Relaxed structures from a DFT study of the etch step (*NH)2(*O)Si(OH) + HF(g) + H2O(g) → (*NH)2SiF(OH) + *OH + H2O(g) (HF breaking the Si-O back bond, with H2O as the proton's relay) on amorphous Si2N2O with 1.7 NH2, 3.4 OH and 3.4 NH per nm²

They can include metastable forms, forms that only their symmetry keeps from distorting, and reference structures, such as a clean host or a free molecule. Many lattices were held, and may come from another functional. Learned potentials proposed many of the starting structures, and made any amorphous part.

A slab (1 F, 27 H, 38 N, 19 O and 35 Si atoms), relaxed in r2SCAN+rVV10 with the first 43 atoms held:
120
Lattice="10.922 0 0 0.0679 10.7905 0 0 0 27.5" pbc="T T F"
H 0.708 9.594 6
H 10.115 7.177 6.79
N 0.896 10.101 6.853
H 7.609 5.787 6.981
H 4.85 7.588 7.139
H 3.106 3.447 7.18
H 0.412 4.178 7.151
H 6.426 8.573 7.28
H 3.903 5.499 7.486
H 7.761 3.693 7.649
O 9.733 1.228 7.785
H 4.053 0.94 7.923
N 7.094 8.241 7.956
Si 10.594 10.637 7.956
N 2.712 3.195 8.079
Si 4.576 6.609 8.206
Si 7.427 6.565 8.23
Si 10.137 7.73 8.165
N 9.49 9.339 8.226
N 7.232 0.273 8.261
Si 1.631 9.395 8.302
H 3.095 9.39 8.338
N 7.762 3.069 8.437
Si 1.142 3.917 8.402
H 6.286 0.528 8.525
Si 8.35 1.501 8.583
N 0.922 7.84 8.628
Si 3.59 1.934 8.909
Si 7.85 9.495 8.861
N 6.018 6.035 9.082
N 8.939 6.819 9.06
N 0.775 10.541 9.269
N 3.588 7.161 9.469
O 0.424 2.97 9.571
N 1.164 5.246 9.554
Si 1.85 6.815 9.665
O 4.874 2.335 9.835
O 2.588 1.441 10.069
Si 8.107 3.356 10.133
N 8.503 1.684 10.305
N 9.365 4.446 10.44
Si 9.002 6.091 10.548
Si 0.161 4.258 10.594
Si 1.455 0.441 10.61
N 7.658 9.657 10.609
Si 6.162 5.465 10.728
N 6.687 3.827 10.953
Si 3.83 7.17 11.188
Si 7.776 0.534 11.255
Si 5.57 2.566 11.286
O 10.335 6.607 11.292
N 2.1 7.252 11.347
O 2.447 10.031 11.268
N 7.523 6.305 11.39
O 4.792 5.881 11.496
N 0.43 1.041 11.888
N 6.269 1.106 11.956
O 4.391 8.363 12.143
Si 1.799 8.778 12.064
N 0.13 9.105 12.076
O 4.608 3.355 12.31
N 0.409 4.021 12.326
Si 7.966 9.206 12.313
N 8.801 10.725 12.537
Si 10.422 7.637 12.557
Si 10.471 10.613 12.695
Si 0.817 2.419 12.876
Si 8 6.408 13.035
N 8.821 7.91 12.974
N 2.445 2.236 13.32
Si 5.911 0.168 13.418
N 6.627 9.332 13.393
Si 3.67 3.375 13.597
Si 10.735 5.07 13.726
N 0.36 6.738 13.708
N 2.305 8.673 13.714
Si 3.975 8.976 13.654
N 4.302 10.685 13.723
N 8.971 5.157 13.786
O 3.186 4.827 14.101
O 10.892 2.15 14.269
N 6.841 6.455 14.272
O 10.733 10.47 14.315
Si 3.23 1.117 14.393
O 6.592 0.981 14.685
Si 6.441 8.105 14.683
Si 1.368 7.677 14.778
N 4.359 2.417 14.882
O 6.799 3.703 14.863
Si 7.671 5.084 15.003
N 4.776 8.235 14.956
N 0.626 4.56 15.15
Si 0.317 0.887 15.258
Si 6.01 2.361 15.315
H 4.245 7.496 15.417
N 2.02 0.661 15.493
Si 2.249 5.028 15.456
H 10.792 9.109 15.543
H 0.304 3.723 15.612
N 2.359 6.691 15.783
O 0.51 8.481 15.909
O 7.408 8.453 15.96
H 7.6 9.384 16.11
H 2.287 10.745 16.194
H 3.273 3.353 16.458
O 10.54 0.94 16.686
O 2.868 4.198 16.719
N 7.979 5.342 16.65
H 2.171 6.918 16.756
H 9.788 1.549 16.904
H 8.388 6.24 16.888
N 6.315 2.23 17.042
H 8.432 4.577 17.149
H 7.566 2.362 17.192
F 8.696 2.605 17.254
H 6.001 1.364 17.47
H 5.909 3.04 17.56
H 4.593 4.887 17.589
H 6.144 5.172 17.561
O 5.436 4.678 18.019

A slab (24 H, 38 N, 18 O and 35 Si atoms), relaxed in r2SCAN+rVV10 with the first 43 atoms held:
115
Lattice="10.922 0 0 0.0679 10.7905 0 0 0 27.5" pbc="T T F"
H 0.708 9.594 6
H 10.115 7.177 6.79
N 0.896 10.101 6.853
H 7.609 5.787 6.981
H 4.85 7.588 7.139
H 3.106 3.447 7.18
H 0.412 4.178 7.151
H 6.426 8.573 7.28
H 3.903 5.499 7.486
H 7.761 3.693 7.649
O 9.733 1.228 7.785
H 4.053 0.94 7.923
N 7.094 8.241 7.956
Si 10.594 10.637 7.956
N 2.712 3.195 8.079
Si 4.576 6.609 8.206
Si 7.427 6.565 8.23
Si 10.137 7.73 8.165
N 9.49 9.339 8.226
N 7.232 0.273 8.261
Si 1.631 9.395 8.302
H 3.095 9.39 8.338
N 7.762 3.069 8.437
Si 1.142 3.917 8.402
H 6.286 0.528 8.525
Si 8.35 1.501 8.583
N 0.922 7.84 8.628
Si 3.59 1.934 8.909
Si 7.85 9.495 8.861
N 6.018 6.035 9.082
N 8.939 6.819 9.06
N 0.775 10.541 9.269
N 3.588 7.161 9.469
O 0.424 2.97 9.571
N 1.164 5.246 9.554
Si 1.85 6.815 9.665
O 4.874 2.335 9.835
O 2.588 1.441 10.069
Si 8.107 3.356 10.133
N 8.503 1.684 10.305
N 9.365 4.446 10.44
Si 9.002 6.091 10.548
Si 0.161 4.258 10.594
Si 1.458 0.439 10.608
N 7.653 9.66 10.61
Si 6.164 5.466 10.73
N 6.688 3.828 10.953
Si 3.831 7.171 11.188
Si 7.768 0.538 11.257
Si 5.568 2.568 11.288
O 10.336 6.61 11.29
N 2.1 7.253 11.347
O 2.45 10.031 11.268
N 7.524 6.309 11.392
O 4.795 5.887 11.497
N 0.434 1.04 11.887
N 6.268 1.112 11.971
O 4.388 8.368 12.141
Si 1.803 8.778 12.066
N 0.133 9.108 12.076
O 4.592 3.365 12.29
N 0.418 4.022 12.321
Si 7.959 9.208 12.316
N 8.797 10.727 12.537
Si 10.423 7.639 12.554
Si 10.465 10.613 12.682
Si 0.831 2.423 12.864
Si 8.008 6.412 13.036
N 8.824 7.915 12.972
N 2.449 2.236 13.328
Si 5.912 0.172 13.44
N 6.624 9.33 13.4
Si 3.684 3.373 13.599
Si 10.741 5.072 13.719
N 0.361 6.741 13.706
N 2.305 8.675 13.717
Si 3.978 8.973 13.656
N 4.299 10.681 13.737
N 8.98 5.154 13.765
O 3.198 4.824 14.105
O 10.896 2.15 14.257
N 6.868 6.456 14.291
O 10.711 10.472 14.316
Si 3.243 1.127 14.403
O 6.589 0.963 14.72
Si 6.44 8.098 14.692
O 6.807 3.686 14.806
Si 1.374 7.668 14.779
N 4.38 2.412 14.868
Si 7.682 5.054 14.985
N 4.772 8.217 14.952
N 0.628 4.562 15.143
Si 0.333 0.884 15.225
Si 6.032 2.363 15.36
H 4.243 7.472 15.405
N 2.017 0.667 15.506
Si 2.259 5.01 15.463
H 10.788 9.09 15.518
H 0.337 3.695 15.567
N 2.358 6.678 15.78
O 0.515 8.485 15.904
O 7.391 8.477 15.974
H 7.438 9.419 16.168
H 2.276 10.708 16.165
H 3.376 3.387 16.445
N 8.051 5.232 16.623
H 9.552 1.039 16.651
O 10.514 1.003 16.661
O 2.831 4.145 16.713
H 2.207 6.91 16.757
H 8.502 6.088 16.919
N 6.358 2.287 17.035
H 8.379 4.439 17.155
H 6.014 1.498 17.564
H 6.24 3.136 17.573
